Computed values

trigonal Ag2CuIn [P3m1, no. 156] (under 5 GPa) was studied in PBE+SOC, where its density of states N(E) averaged over approximately E_F ± 0.2 eV equals 0.268 states/eV per atom.

Within r2SCAN, cubic Gd3AlC [Pm-3m, no. 221] (under biaxial strain of +0.5% in the (001) plane) is found to have a density of states N(E) averaged over approximately E_F ± 0.2 eV of 0.405 states/eV per atom, a spin polarisation near the Fermi level of -19.58 % and a largest on-site spin moment of 6.829 μB.

Within LDA, tetragonal tantalum diarsenide (TaAs2) [I4/mmm, no. 139] is found to have a density of states N(E) averaged over approximately E_F ± 0.2 eV of 0.432 states/eV per atom.

TiWCo4 [F-43m] (-3% uniaxial strain along [110]) was studied in PBE, where its density of states N(E) averaged over approximately E_F ± 0.2 eV equals 1.577 states/eV per atom, its spin polarisation near the Fermi level equals -18.37 %, its largest on-site spin moment equals 0.512 μB, its strain energy equals 11.58 meV atom⁻¹ and its uniaxial stress (+ tensile, − compressive) equals -10.08 GPa.

Within PBE+D3(BJ), tetragonal CuSnO2 [P4mm, no. 99] is found to have a density of states N(E) averaged over approximately E_F ± 0.2 eV of 0.387 states/eV per atom and a Fermi velocity averaged over the Fermi surface of 3.529 10⁵ m/s.

Within PBE+D3(BJ), trigonal Ti3Se2Te4 [P3m1, no. 156] (+1.5% uniaxial strain parallel to [11-20]) is found to have a density of states N(E) averaged over approximately E_F ± 0.2 eV of 0.441 states/eV per atom, a strain energy of 1.119 meV atom⁻¹ and a uniaxial stress (+ tensile, − compressive) of 1.196 GPa.

Within PBE, rhombohedral Pb2ZrNbO6 [R3m, no. 160] is found to have a density of states N(E) averaged over approximately E_F ± 0.2 eV of 0.391 states/eV per atom and a total-energy difference E − E_Fm-3m of -5.93 meV atom⁻¹.

Within r2SCAN, monoclinic MnFe2Pt3 [P2/m, no. 10] is found to have a density of states N(E) averaged over approximately E_F ± 0.2 eV of 0.527 states/eV per atom, a spin polarisation near the Fermi level of -40.29 % and a largest on-site spin moment of 3.972 μB.

Within SCAN, monoclinic Zr2TiPdSi4 [Pm, no. 6] (under biaxial strain of +2.4% in the (010) plane) is found to have a density of states N(E) averaged over approximately E_F ± 0.2 eV of 0.514 states/eV per atom.

Within revPBE, tetragonal Ba2RuTaO6 [P4/mmm, no. 123] is found to have a density of states N(E) averaged over approximately E_F ± 0.2 eV of 0.292 states/eV per atom, a spin polarisation near the Fermi level of -37.56 % and a largest on-site spin moment of 0.587 μB.

Within PBEsol, orthorhombic CoNiGeSi [Pmc21, no. 26] (-1.5% uniaxial strain parallel to [100]) is found to have a density of states N(E) averaged over approximately E_F ± 0.2 eV of 0.367 states/eV per atom, a strain energy of 0.354 meV atom⁻¹ and a uniaxial stress (+ tensile, − compressive) of -0.677 GPa.

trigonal TaNb2N3 [P-3m1, no. 164] (under 2.5 GPa) was studied in r2SCAN, where its density of states N(E) averaged over approximately E_F ± 0.2 eV equals 0.430 states/eV per atom.

hcp silver was studied in PBE+D3(BJ), where its density of states N(E) averaged over approximately E_F ± 0.2 eV equals 0.289 states/eV per atom and its Fermi velocity averaged over the Fermi surface equals 12.99 10⁵ m/s.

Within PBE, Zr4CN3 [Cmmm] (+0.75% biaxial strain in the (001) plane) is found to have a density of states N(E) averaged over approximately E_F ± 0.2 eV of 0.290 states/eV per atom, a strain energy of 2.003 meV atom⁻¹ and a ⟨σ_∥⟩ (tension positive) of 3.595 GPa.

tetragonal CrFePtNi [P4mm, no. 99] (fixed MoFePtNi cell) was studied in WC, where its density of states N(E) averaged over approximately E_F ± 0.2 eV equals 1.044 states/eV per atom, its Fermi velocity averaged over the Fermi surface equals 2.608 10⁵ m/s, its spin polarisation near the Fermi level equals -10.78 % and its largest on-site spin moment equals 2.928 μB.

PdNi [C2/m] was studied in r2SCAN, where its density of states N(E) averaged over approximately E_F ± 0.2 eV equals 0.923 states/eV per atom, its spin polarisation near the Fermi level equals -70.36 % and its largest on-site spin moment equals 0.985 μB.

Within vdW-DF, hexagonal RhCo [P-6m2, no. 187] (under biaxial strain of +2.4% in the (10-10) plane, other dimensions fixed) is found to have a density of states N(E) averaged over approximately E_F ± 0.2 eV of 1.133 states/eV per atom, a Fermi velocity averaged over the Fermi surface of 3.563 10⁵ m/s, a spin polarisation near the Fermi level of -43.42 %, a largest on-site spin moment of 1.961 μB, a strain energy of 20.05 meV atom⁻¹ and a ⟨σ_∥⟩ (tension positive) of 9.354 GPa.

cubic ordered Hf0.75Ti0.25N [Pm-3m, no. 221] (under biaxial strain of +1% in the (111) plane) was studied in r2SCAN, where its density of states N(E) averaged over approximately E_F ± 0.2 eV equals 0.368 states/eV per atom, its strain energy equals 3.109 meV atom⁻¹ and its ⟨σ_∥⟩ (tension positive) equals 4.835 GPa.

monoclinic Au3In2Sn [C2/m, no. 12] was studied in WC (remark: doubtful: it relaxed to a cell whose proportions differ from the given one's by over 8%), where its density of states N(E) averaged over approximately E_F ± 0.2 eV equals 0.329 states/eV per atom.

face-centered cubic tantalum was studied in vdW-DF, where its density of states N(E) averaged over approximately E_F ± 0.2 eV equals 1.228 states/eV per atom and its Fermi velocity averaged over the Fermi surface equals 5.570 10⁵ m/s.

Within PBE, TaTiWMo [Pmmn] (+1.5% uniaxial strain along [100]) is found to have a density of states N(E) averaged over approximately E_F ± 0.2 eV of 0.995 states/eV per atom.

Within revPBE, trigonal Mn2PCl [P3m1, no. 156] (collinear AFM, moments changing sign from one (11-20) plane to the next) is found to have a density of states N(E) averaged over approximately E_F ± 0.2 eV of 0.637 states/eV per atom and a largest on-site spin moment of 3.399 μB.

rhombohedral AuGaSeTe [R3m, no. 160] (under biaxial strain of +1% in the (0001) plane, other dimensions fixed) was studied in AM05, where its density of states N(E) averaged over approximately E_F ± 0.2 eV equals 0.179 states/eV per atom, its Fermi velocity averaged over the Fermi surface equals 3.301 10⁵ m/s, its strain energy equals 2.356 meV atom⁻¹ and its ⟨σ_∥⟩ (tension positive) equals 1.305 GPa.

Within PBEsol, trigonal GaBAs2 [P3m1, no. 156] (fixed GaBP2 cell) is found to have a density of states N(E) averaged over approximately E_F ± 0.2 eV of 0.101 states/eV per atom, a Hill shear modulus of 49.28 GPa, an aggregate Young's modulus Y (VRH) of 133.8 GPa, a c11 of 219.0 GPa, a c12 of 127.9 GPa and a c13 of 92.35 GPa.

Within LDA, orthorhombic W2Ta [Fmmm, no. 69] is found to have a density of states N(E) averaged over approximately E_F ± 0.2 eV of 0.442 states/eV per atom and a Fermi velocity averaged over the Fermi surface of 7.991 10⁵ m/s.

Ti2CrN3 [P-3m1] was studied in r2SCAN, where its density of states N(E) averaged over approximately E_F ± 0.2 eV equals 0.405 states/eV per atom, its spin polarisation near the Fermi level equals 4.29 % and its largest on-site spin moment equals 2.487 μB.

tetragonal FeCoNi [I4mm, no. 107] was studied in PBE, where its density of states N(E) averaged over approximately E_F ± 0.2 eV equals 1.223 states/eV per atom, its Fermi velocity averaged over the Fermi surface equals 1.873 10⁵ m/s, its spin polarisation near the Fermi level equals -76.48 % and its largest on-site spin moment equals 2.734 μB.

BeGeCTe [I212121] was studied in PBE, where its density of states N(E) averaged over approximately E_F ± 0.2 eV equals 0.145 states/eV per atom.

tetragonal NiAg2Cu4 [I4mm, no. 107] (under biaxial strain of -3% in the (001) plane) was studied in vdW-DF-C09, where its density of states N(E) averaged over approximately E_F ± 0.2 eV equals 0.359 states/eV per atom.

Within RPBE, hexagonal SrZn2 [P6/mmm, no. 191] (under 3 GPa) (remark: doubtful) is found to have a density of states N(E) averaged over approximately E_F ± 0.2 eV of 0.733 states/eV per atom.

trigonal ordered Sn0.375Ge0.375Si0.25 [P3m1, no. 156] (under biaxial strain of +1% in the (11-20) plane, other dimensions fixed) was studied in r2SCAN, where its density of states N(E) averaged over approximately E_F ± 0.2 eV equals 0.036 states/eV per atom.

Within LDA, rhombohedral Lu2SbBi [R-3m, no. 166] is found to have a density of states N(E) averaged over approximately E_F ± 0.2 eV of 0.158 states/eV per atom and a Fermi velocity averaged over the Fermi surface of 7.444 10⁵ m/s.